crystal	symmetry	case	theory	remark	result
cation-deficient wurtzite Zn0.67Mg0.33O with 4.17% of cation sites vacant to compensate Sn on 4.17% of cation sites	-	0 GPa, Zn28Mg16Sn2O48 quasirandom supercell, single configuration, one polar domain	r²SCAN+rVV10	not checked against measurements	second-order elastic constant C11 185 GPa; second-order elastic constant C12 115 GPa; second-order elastic constant C13 97 GPa; second-order elastic constant C33 113 GPa; second-order elastic constant C44 46 GPa
SiH4 on Si-terminated CoSi2(111) with 16.1 preadsorbed Si atoms per nm²	-	surface cell area 1.12 nm²	r²SCAN+rVV10//rev-vdW-DF2	the same calculation in rev-vdW-DF2 missed its lab check on clean surfaces	surface binding energy of the adsorbate, E_b (negative if bound) -0.20 eV; coverage-induced change in adsorption energy from the clean surface (positive if weaker) 0.01 eV
gas-phase dissociation MgEt(NH2)⁻ → MgEt⁻ + NH2	-	-	ωB97M-V//ωB97X-D3(BJ)	not checked against measurements	ΔE of dissociation at 0 K 2.80 eV
Ga3≡N• dangling bond near the SiO2/polar GaN interfaces	-	1.0 Å into the GaN from interface 2, the N face, (000-1), of GaN against SiO2, total charge 0, reaction: among the atoms of N-H + H′2, a step that breaks H-H and forms N-H and Si-H	r2SCAN	one path at one site in one model; a more direct path may be much lower; not checked against measurements	energy at the top of the reaction barrier, taking the isolated uncharged passivated site plus H2 in vacuum as zero 2.27 eV
Rh thermal ALD on Rh(111) with a RhCp(C2H4)2–O2–H2 pulse sequence	-	doses: 10 Pa for 2 s then 100 Pa for 10 s then 100 Pa for 10 s, with 5 s purges	a mean-field microkinetic model on r²SCAN+rVV10//rev-vdW-DF2 (worse than guessing on published processes)	this model missed its lab check; the model has no sink for the precursor's carbon, so any that stays limits growth; the slab's lower magnetic state isn't used	minimum temperature of the ALD window, scanned from 50 to 400 °C 125 °C
Ta4N5	I4/m	Si on Ta's site	r2SCAN	-	Bader charge on Si 3.07 e; μ(Si) 0.0 μ_B; V_rel -4.3 Å^3; minimum Si-N distance 1.91 Å
dissociation of MoO(OH)Cl2* into MoOCl2* and OH* on Mo/N-terminated β-Mo2N(001)	-	-	rev-vdW-DF2	this method missed its lab check	activation energy from the adsorbed reactant 1.16 eV
OH-terminated α-quartz SiO2(0001) with 9.7 OH nm⁻² as geminal silanols	-	surface O atom (bonded to H, and to C of the adsorbate; accepting an H bond from O, donating an H bond to O; 0.7 Å above the adsorbate-free surface's top heavy atom) beside reacted CF2 (turned into CHF2O (with OH from the slab, on Si)), areal coverage of 0.70 per square nanometer	PBEsol ΔSCF on r²SCAN+rVV10 geometries	its lab check passed, but had no case like this; other products may be lower	BE(O 1s) relative to E_vac of the surface prior to adsorption (single-line experimental calibration) 539.07 eV; O 1s binding energy shift relative to the substrate peak 1.09 eV
amorphous In-Ga-Zn oxide (In:Ga:Zn = 2:1:1)	-	Zn atom (bonded to 4 O; 3.66 Å from the defect) at an O vacancy holding two H (charge +2; as one H on metal and a hydroxyl; the missing O was bonded to 1 In, 1 Ga and 2 Zn; nearest metals In at 1.8 Å, Zn at 2.0 Å, Zn at 2.2 Å, Ga at 2.4 Å and Zn at 3.6 Å)	r2SCAN	such values missed their lab check; a learned potential made the glass; the sign means little, as η is near 1	⁶⁷Zn quadrupolar coupling constant C_Q 15.0 MHz; quadrupole asymmetry parameter η 0.94
gas-phase reaction SbH2(NHtBu) → SbH2 + NHtBu	-	-	r²SCAN-D4//PBE0-D3(BJ)	not checked against measurements	bond-breaking enthalpy at 298 K 209.4 kJ/mol
Hf2Ni2Sn	P4/mbm	r2SCAN structure	HSE06	-	ballistic conductance per unit area across the (001) plane 0.687 ×10¹⁵ S/m²; ballistic conductance per unit area across the (100) plane 0.219 ×10¹⁵ S/m²; ballistic conductance per unit area across the (110) plane 0.213 ×10¹⁵ S/m²; ballistic conductance per unit area across the (101) plane 0.633 ×10¹⁵ S/m²; ballistic conductance per unit area across the (111) plane 0.592 ×10¹⁵ S/m²
gas-phase dissociative ionization e⁻ + Hf(NMe2)2(OMe) → Hf(NMe2)(OMe) + NMe2⁺ + 2 e⁻	-	-	B2GP-PLYP-D3(BJ)//ωB97X-D3(BJ)	not checked against measurements; a ground state's spin is unsure; the ion is taken intact, though it has a lower isomer	0 K thermochemical threshold energy 12.56 eV
Al2O3/GaN(0001) interface with a nearby oxygen vacancy	-	4.8 Å into the amorphous Al2O3 from interface 1, the Ga face, (0001), of GaN against Al2O3, total charge +1, reaction: H in the O vacancy → the vacancy + H on a nearby anion	r²SCAN + harmonic transition-state theory	one path at one site in one model; only H's modes are counted; no tunnelling; not checked against measurements	forward H/D kinetic isotope effect at 125 °C 2.0; forward H/D kinetic isotope effect at 400 °C 1.6; reverse-rate isotope ratio, H over D, at T = 125 °C 4.2; reverse-rate isotope ratio, H over D, at T = 400 °C 2.5
H–Cd pair (neutral atoms, isolated)	-	lowest electronic state obtained, classical binary collision, repulsive part of the potential only, energy in the centre-of-mass frame	scalar-relativistic r²SCAN	not checked against measurements	transport cross section at 100 eV 1.07 Å²; transport cross section at 300 eV 0.523 Å²; transport cross section at 1000 eV 0.192 Å²; transport cross section at 3000 eV 0.0614 Å²
InGaZnO4 in a low-density amorphous state at 5.24 g/cm³	-	In atom (neighbours O at 2.11, 2.12, 2.14, 2.17 and 2.18 Å; nearest metal Zn at 3.02 Å; 3.35 Å from the defect) at interstitial H (charge 0; as H on metal; nearest metals Zn at 1.7 Å, Zn at 2.3 Å, Zn at 2.9 Å, Ga at 3.1 Å and In at 3.4 Å)	LAK on r²SCAN geometries	a learned potential made the glass; this form is never the stable one in HSE06	atomic s spin population ρ_s in the PAW sphere -0.001 electrons; p component of the local spin magnetization in the PAW sphere -0.002 electrons; net spin of d character in the atom's projector augmented-wave sphere 0.000 electrons
Ruddlesden-Popper Ba4Zr3O10	-	stress-free, space group Cmce, the ideal Ruddlesden-Popper cell's axes a ≤ b, single domain at 0 K and fixed strain	PBEsol	its symmetry isn't settled	isotropic average of the static dielectric tensor 45.1; a-axis static dielectric constant 52.7; ε_b(0) 52.7; static relative permittivity along the c axis 30.0
gaseous YCl3(OMe2)	-	name: trichloro(dimethyl ether)yttrium	ωB97M-V without VV10//ωB97X-D3(BJ)	-	molecular dipole moment 5.88 D
the gas-phase dissociative electron attachment e⁻ + PdO(OH) → PdO + OH⁻	-	-	PBE0-D3(BJ)//ωB97X-D3(BJ)	not checked against measurements	0 K thermochemical threshold energy 1.17 eV
brookite TiO2 with 2 B for Ti and 1 O vacancy in 16 formula units	-	lowest arrangement found, stress-free, space group P1	HSE06 on r²SCAN+rVV10 geometries	not checked against measurements; the brookite cell's phonons weren't tested	calculated E_gap 4.0 eV
initially clean Cu(111) after adsorption of 13.7 H atoms per nm²	-	0.66 nm² surface cell	r²SCAN+rVV10	-	mean q_Bader of added H (fcc hollow, bonded to 3 Cu) -0.29 e; ⟨d(H–Cu)⟩ for added H with 3-fold Cu coordination in an fcc hollow 1.699 Å
wurtzite AlN with Sr on 8.33% of the cation sites and Zr on 8.33% of the cation sites	-	stress-free, one quasi-random Al40Sr4Zr4N48 cell	HSE06	-	longitudinal acoustic velocity along c (open circuit) 9.15 km/s
amorphous HfO2 with 6.7 OH/nm²	-	MoCl5 adsorbed on a full inhibitor layer of 3-hexyne (bound by hexyne + H* → C6H11*; 2.5 per nm²), A = 1.19 nm², P = 10 Pa	transition-state theory on r²SCAN+rVV10	not checked against measurements; one patch of a glass that a learned potential made; the adsorbed precursor is ionized, so this holds only at about one per cell; with estimated vibrations	log10 of the fractional coverage of physisorbed or chemisorbed intact molecules in equilibrium with the gas at 400 °C, not counting reactions -4.8
one Sn atom on free-standing graphene with a four-atom hole (one C and its three neighbours)	-	-	r²SCAN+rVV10	this method missed its lab check	binding energy at the most stable site, relative to the free atom (positive = bound) 2.37 eV; energy change on moving one Sn atom from the bulk to its most stable site 1.02 eV; energy of the most strongly bound site measured from the adatom state on the pristine sheet -1.91 eV
rhenium	P63/mmc, #194	1/3[1-100](0001) slip, ε_xx = ε_yy = −2%, with x and y in the plane	LDA on r²SCAN geometries	not checked against measurements	γ_usf with in-plane atomic positions held fixed and relaxation along the plane normal 810 mJ/m²; generalized stacking fault energy (GSFE) at the end of the slip path, relaxed only normal to the fault plane 232 mJ/m²
elemental ruthenium	-	defect pair of a tin substitutional and the vacancy (Sn_Ru–V_Ru), ground-state configuration along the migration path	RPBE	a rival form or path lies close; the same calculation in PBEsol missed its lab check	lowest eigenvalue of the elastic dipole tensor (positive for lattice expansion) 2.1 eV; intermediate eigenvalue of the elastic dipole tensor (positive for lattice expansion) 2.5 eV; P_1 (elastic dipole principal values ordered P_1 ≥ P_2 ≥ P_3, positive for dilatation of the crystal) 8.0 eV
the reaction Ni(CH2CHCH2)(Cp)* → Ni(CH2CHCH2)* + (Cp)* on Ni(111)	-	-	RPBE//rev-vdW-DF2	this method puts whole depositions too far uphill	reaction energy at infinite separation of the adsorbed species -1.30 eV
reaction Ru(Me-amd)(CO)2* → Ru(Me-amd)(CO)* + CO* on Al-terminated RuAl(100)	-	Me-amd: N,N'-dimethylacetamidinate	RPBE//rev-vdW-DF2	this method puts whole depositions too far uphill	reaction energy at infinite separation of the adsorbed species 0.40 eV
amorphous In-Ga mixed oxide with a molar In-to-Ga ratio of 3:1	-	Ga atom (bonded to 4 O; 3.57 Å from the defect) at an O vacancy (charge +2; the missing O was bonded to 2 In and 1 Ga; nearest metals In at 2.4 Å, In at 2.5 Å, Ga at 3.0 Å, In at 3.2 Å and Ga at 3.4 Å)	r2SCAN	not checked against measurements; a learned potential made the glass; without the cell's charged background, about 0.2 eV higher per unit of positive charge; with the core hole its sign may differ	Ga 1s binding energy shift in the initial-state approximation, relative to the Ga mean in the pristine film -0.16 eV; defect-induced initial-state shift in the Ga 1s binding energy of the same atom 0.03 eV
Os2B3	P63/mmc, #194	r²SCAN geometry	r²SCAN+SOC	-	average carrier speed at the Fermi level 7.45 ×10⁵ m/s
elemental silicon	-	nitrogen substitutional (N_Si), charge +1, atom: N with 4 Si at 2.02 to 2.03 Å, part of the defect	HSE06 ΔSCF on r²SCAN geometries	such values missed their lab check; one k-point can split like atoms by about 0.3 eV	N 1s core-level binding energy shift relative to substitutional N on the Si site in charge state -1 2.26 eV
amorphous In-Ga-Zn oxide (In:Ga:Zn = 5:1:3)	-	O atom (bonded to 2 In, 1 Ga and 1 Zn; 2.69 Å from the defect) at interstitial H (charge -1; as H on metal; nearest metals Zn at 1.7 Å, In at 2.0 Å, In at 3.0 Å, Zn at 3.1 Å and In at 3.5 Å)	r2SCAN	not checked against measurements; a learned potential made the glass; usually not the lowest form at this charge; without the cell's charged background, about 0.2 eV higher per unit of positive charge; with the core hole its sign may differ	O 1s binding energy shift in the initial-state approximation, relative to the O mean in the pristine film 0.31 eV; defect-induced initial-state shift in the O 1s binding energy of the same atom -0.30 eV
titanium(IV) carbide	Fm-3m, #225	W dissolved, rich conditions defined by equilibrium with the elemental solids or by vacancy formation energies falling to zero, other intermetallic or compound phases disregarded	RPBE on r²SCAN geometries	not checked against measurements; a lower, disordered structure isn't counted; this route is in doubt	equilibrium activation energy for diffusion by the interstitial mechanism, relative to its most stable site (Ti-rich limit) 10.73 eV; equilibrium activation energy for diffusion by the interstitial mechanism, relative to its most stable site (C-rich limit) 11.23 eV